First-principles data

At the TASK on r²SCAN geometries level, InAs (space group F-43m) doped with Y to 1.1×10²¹ cm⁻³ (6.25% substitution of In) (periodic array of neutral dopants, at the undoped r2SCAN+rVV10 lattice, no spin-orbit coupling) (remark: not checked against measurements) shows a mean E − E_VBM of the Y d level in the CB of 3.03 eV, a conduction-band Y d-level bottom (VBM set to zero) of 2.56 eV, a highest energy of the Y d manifold in the CB relative to the VB edge of 4.03 eV, an electron occupancy of the resonant Y d level in the CB of 0.0 % and a projection of the conduction-band Y d level onto the Y atom of 34 %.